Computed values

Calculations on the (110) surface of Pt3Ag5 (P4/mmm) (7.9 Å film) with r2SCAN meta-GGA yield a D(E) averaged from about 0.2 eV below to about 0.2 eV above EF of 0.602 states/eV per atom. With SevenNet-0 (machine-learned potential), we obtain for ordered SnSe0.5Te0.5 (I41/amd, No. 141) a mean atomic volume of 30.4 Å³ per atom. Calculations on CsHg2Se2Te2Tl (C2, No. 5) with DFT (PBEsol) yield a mean atomic volume of 36.9 Å³ per atom. Calculations on Zr5Ti2N7 (I4/mmm) with DFT-LDA yield a D(E) averaged from about 0.4 eV below to about 0.4 eV above EF of 0.374 states/eV per atom. With DFT (PBEsol), we obtain for indium aluminum antimonide (InAl2Sb3) (Cc, No. 9) a calculated largest gap near EF of 0.843 eV and a calculated energy gap between occupied and unoccupied states of 0.843 eV. With optPBE-vdW, we obtain for a neutral Ru vacancy (site 2 of 8) in W3MoRu12 (Pmm2) (32-atom cell, from the pure elements) (remark: doubtful: it includes the strain energy of another functional's geometry) a formation energy of 2.37 eV. Calculations on ZrNbSe3Te (Pm) with HSE06 hybrid DFT (remark: doubtful: it includes the strain energy of another functional's geometry) yield a formation energy from the elements of -1.07 eV per atom. With DD-RSH-CAM, we obtain for Ge_N in La4N2Se3 (C2/c, No. 15) (12.5% Ge doping) (remark: doubtful) a calculated largest gap near EF of 1.160 eV. Calculations on Hf substituting for Ti in TiNi2ZnAl4 (C2/m) (1 in 4) with DFT (PBEsol) yield a D(E) averaged from about 0.4 eV below to about 0.4 eV above EF of 0.416 states/eV per atom. With r²SCAN+rVV10, we obtain for cadmium manganese oxide (Cd2Mn3O8) (C2/m, No. 12) (remark: not the ground state) a calculated largest gap near EF of 1.765 eV and a calculated energy gap between occupied and unoccupied states of 1.765 eV. Calculations on P_N (site 2 of 3) in hafnium zirconium nitride (Hf3Zr4N7) (R3, No. 146) (1 out of 14) with MACE-MPA-0 (machine-learned potential) yield a ΔE_sub of 2.14 eV. With HSE06 hybrid DFT, we obtain for Zn_Co (site 4 of 5) in Rh-Co compound RhCo4 (P-6m2, No. 187) (12.5% Zn doping) a D(E) averaged from about 0.4 eV below to about 0.4 eV above EF of 0.312 states/eV per atom, a spin polarization ratio near the Fermi energy of -19.69 %, a total spin moment ms of the cell of 14.95 μ_B and a largest single-site spin moment (m_max) of 2.279 μ_B. With HSE06 hybrid DFT, we obtain for the Fe-Co compound Fe4Co (Fmmm, No. 69) a total magnetic moment per atom of 2.64 μ_B/atom. Calculations on hafnium tungsten titanium oxide (HfWTi2O8) (C2/m, No. 12) with r2SCAN meta-GGA yield a D(E) averaged from about 0.4 eV below to about 0.4 eV above EF of 0.299 states/eV per atom, a spin polarization ratio near the Fermi energy of 74.33 % and a largest single-site spin moment (m_max) of 0.734 μ_B. With r2SCAN meta-GGA, we obtain for zirconium bismuth arsenide (Zr6Bi2As) (P31m, No. 157) a D(E) averaged from about 0.4 eV below to about 0.4 eV above EF of 0.770 states/eV per atom. With SCAN+rVV10, we obtain for Se_F in KBrF4 (potassium tetrafluoridobromate(III)) (I4/mcm, No. 140) (1 out of 16) a total spin moment ms of the cell of 1 μ_B and a largest single-site spin moment (m_max) of 0.513 μ_B.